- OSG (SiCOH) with one methyl group per three Si atoms (modeled as Si₃₀C₁₀O₅₅H₃₀), reaction Si-O + H2 → Si-H + H-O of one molecule with one Si-O bond, at one 1.62 Å bond picked for a low transition state, with the attacked Si bonded to 4 O, and the leaving O to 2 Si at an angle of 122° to the bond: PBE0-D3(BJ) on r²SCAN+rVV10 geometries (remark: not checked against measurements; the glass is a bond-switching model) insertion energy of the intact molecule from the gas phase to a site beside the bond in the empty glass -0.12 eV